bare α-quartz SiO2(0001), closed by siloxane bridges, reaction BCl3 → BCl2* + Cl* (dissociative adsorption), 1.44 nm² cell
functional: HSE06-D3(BJ)//r2SCAN+rVV10 with a ωB97M-V cluster correction
remark: not checked against measurements
E_ads before reaction (negative = bound): -0.42 eV

Si0.5Ge0.5(100) (2×1) reconstruction with one H on each atom of the dimers, etch step Cl2(g) → Cl (on a further Ge) + Cl (on a further Si), with the surface's Si-Ge parted (the first reaction of Cl2 near the Si-Ge dimer bond of (*Ge)2(*GeH)SiH), four-coordinate germanium site, initial bond distances 1.54 Å to hydrogen and 2.40, 2.41 and 2.44 Å to silicon, 1.22 nm² cell
functional: rev-vdW-DF2//r2SCAN+rVV10
remark: not checked against measurements; one random arrangement of the alloy
reactant adsorption energy before reaction (negative means binding): -0.26 eV
reaction energy relative to the separated reactants: -3.03 eV

Cl-terminated Si(100)-(2×1), one Cl per dimer atom, etch step (*Si)2(*SiCl)SiCl + Cl2(g) → (*Si)(*SiCl)SiCl2 + *SiCl (Cl2 breaking the Si-Si back bond), surface unit cell of 1.18 nm²
functional: RPBE//r2SCAN+rVV10
remark: not checked against measurements
reactant adsorption energy before reaction (negative means binding): 0.06 eV
reaction energy relative to the separated reactants: -0.05 eV